| compound | space group | functional | interband imaginary permittivity ε″ at 3 eV | interband imaginary permittivity ε″ at 5 eV |
|---|---|---|---|---|
| Cr5W4V | P4/mmm | DFT (r2SCAN) | 27 | 20 |